DFT results

| formula | system | functional | remark | result |
|---|---|---|---|---|
| a-In-Zn-O (cation ratio In:Zn = 5:1) | O atom (bonded to 4 In; 3.35 Å from the defect) at an O vacancy (charge 0; the missing O was bonded to 3 In; nearest metals In at 1.8 Å, In at 1.9 Å, In at 2.4 Å, Zn at 3.0 Å and In at 3.8 Å) | LAK on r2SCAN geometries | such values missed their lab check; a learned potential made the glass; the sign means little, as η is near 1 | quadrupole coupling C_Q of ¹⁷O -2.54 MHz |
| amorphous In-Ga-Zn oxide (In:Ga:Zn = 1:2:1) | O atom (bonded to 1 In, 1 Ga and 1 Zn at 1.81 to 2.00 Å), defect-free, quenched sample 5 | LAK on r2SCAN geometries | such values missed their lab check; a learned potential made the glass | quadrupole coupling C_Q of ¹⁷O 4.70 MHz |
| amorphous oxide with a metal composition of In:Ga:Zn = 10:1:1 | O atom (bonded to 3 In; 3.57 Å from the defect) at an O vacancy (charge 0; the missing O was bonded to 4 In; nearest metals In at 1.5 Å, In at 1.9 Å, In at 2.4 Å, In at 2.6 Å and In at 3.7 Å) | HSE06 on r2SCAN geometries | such values missed their lab check; a learned potential made the glass; includes a lasting rearrangement of the glass | quadrupole coupling C_Q of ¹⁷O 5.27 MHz |
| amorphous In-Ga oxide (In:Ga = 1:5) | O atom (bonded to 1 In and 3 Ga; to 1 In and 2 Ga without the defect; 2.28 Å from the defect) at an O vacancy (charge 0; the missing O was bonded to 3 Ga; nearest metals Ga at 1.4 Å, Ga at 1.8 Å, Ga at 2.2 Å, Ga at 3.4 Å and Ga at 3.4 Å) | HSE06 on r2SCAN geometries | such values missed their lab check; a learned potential made the glass | quadrupole coupling C_Q of ¹⁷O -3.56 MHz |
| amorphous oxide with a metal composition of In:Ga:Zn = 1:3:6 | O atom (bonded to 2 Ga and 1 Zn; 3.72 Å from the defect) at interstitial H (charge +1; as a hydroxyl; nearest metals Zn at 2.3 Å, Zn at 2.4 Å, Zn at 2.5 Å, Ga at 2.8 Å and Zn at 2.8 Å) | HSE06 on r2SCAN geometries | such values missed their lab check; a learned potential made the glass | quadrupole coupling C_Q of ¹⁷O 5.18 MHz |
| glassy InGaZnO4 | O atom (bonded to 1 In, 1 Ga and 1 Zn; 3.40 Å from the defect) at an O vacancy with one H 3.5 Å away (charge -1; as H on metal; the missing O was bonded to 3 In and 1 Zn; the metals nearest to the vacant site are Zn at 1.5 Å, Zn at 1.7 Å, Zn at 1.8 Å, Zn at 2.4 Å and Zn at 3.2 Å) | LAK on r2SCAN geometries | such values missed their lab check; a learned potential made the glass; metals trap two of the electrons, and in HSE06 such forms are almost never as stable as charge +1; includes a lasting rearrangement of the glass | quadrupole coupling C_Q of ¹⁷O 4.28 MHz |
| a-Ga-Zn-O (cation ratio Ga:Zn = 1:1) | O atom (bonded to 2 Ga and 1 Zn; 4.00 Å from the defect) at interstitial H (charge -1; as H on metal; nearest metals Ga at 1.5 Å, Zn at 2.1 Å, Ga at 2.7 Å, Zn at 2.9 Å and Ga at 3.1 Å) | r²SCAN | such values missed their lab check; a learned potential made the glass; usually not the lowest form at this charge; includes a lasting rearrangement of the glass | quadrupole coupling C_Q of ¹⁷O 5.49 MHz; field-gradient asymmetry η 0.40 |
| a-In-Zn-O (cation ratio In:Zn = 1:5) | O atom (neighbours Zn at 1.90 Å (which has 4 O), Zn at 2.02 Å (3 O), In at 2.10 Å (6 O), In at 2.37 Å (4 O); 3.08 Å from the defect) at an O vacancy holding one H (charge -1; as H on metal; the missing O was bonded to 4 Zn; nearest metals Zn at 1.9 Å, Zn at 1.9 Å, Zn at 2.0 Å, Zn at 2.5 Å and In at 3.0 Å) | LAK on r2SCAN geometries | such values missed their lab check; a learned potential made the glass; it may ionize in a larger cell; metals trap two of the electrons, and in HSE06 such forms are almost never as stable as charge +1 | quadrupole coupling C_Q of ¹⁷O 2.67 MHz; field-gradient asymmetry η 0.66 |